Calculated properties

1. ordered ZnSn$_{0.5}$Ge$_{0.5}$N$_{2}$ (Pc, #7): AM05 (remark: doubtful: it includes the strain energy of another functional's geometry) enthalpy of mixing ΔH$_{mix}$ from the Pna21 end members ZnGeN$_{2}$ and ZnSnN$_{2}$ 5.999 meV/atom